Simulation summary

Within hybrid DFT (HSE06), substitutional arsenic on the oxygen site in corundum (Al2O3) (N↑ − N↓ equivalent to 0 μB at q = +1 and 1 μB at q = 0) (remark: a lower electronic state was found; other motions may carry the capture; one vibration describes it poorly; such barriers missed their lab check, and real ones can be far lower) is found to have a Marcus hole-capture barrier, q = 0 of 0.37 eV.
A substitutional nitrogen dopant adjacent to a carbon interstitial defect in Si (N↑ − N↓ equivalent to 0 μB at q = +1 and 1 μB at q = 0) was studied in DD-r2SCAN (remark: other motions may carry the capture; the carrier changes its orbital on the way; such barriers missed their lab check, and real ones can be far lower), where its Marcus activation energy for electron capture by the defect in charge state +1 equals 0.40 eV.
Within hybrid DFT (HSE06), substitutional silicon on the hafnium site adjacent to substitutional tungsten on the hafnium site in baddeleyite-type HfO2 (N↑ − N↓ equivalent to 1 μB at q = +3 and 0 μB at q = +2) (remark: the same atoms are lower as another defect; the host also self-traps holes; from an extrapolated curve; such barriers missed their lab check, and real ones can be far lower) is found to have a Marcus hole-capture barrier, q = +2 of 0.22 eV.
Substitutional scandium on the silicon site adjacent to a missing silicon atom in 4H-CSi (kk configuration on Si sites, total magnetic moment 1 μ_B for q = 0 and 2 μ_B for q = -1) was studied in hybrid DFT (HSE06) (remark: the same atoms are lower as another defect; the spin is unsure; may be a broken-symmetry spin state; such barriers missed their lab check, and real ones can be far lower), where its Marcus activation energy for electron capture by the defect in charge state 0 equals 1.53 eV and its Marcus hole-capture barrier, q = -1 equals 0.36 eV.